We ran MACE-MPA-0 (machine-learned potential) on AuIn2LuO6 (P-1, No. 2) and found that its cell volume per atom is 13.0 Å³ per atom.
We ran DFT-LDA on NiSi4Ti (R-3m, No. 166) (under uniaxial strain of +1.5% in the [11-20] direction) and found that its computed VBM–CBM gap is 0.00 eV.
We ran LAK on AuBaCuGe2 (I-4m2, No. 119) and found that its density of electronic states g(E) within roughly 0.2 eV on either side of the Fermi level is 0.368 states/eV per atom.
When AuCu2Pd (R3m, No. 160) is calculated with hybrid DFT (HSE06) (remark: without LO-TO splitting), the highest phonon wavenumber at q = 0 (without LO–TO splitting) is 230 cm-1.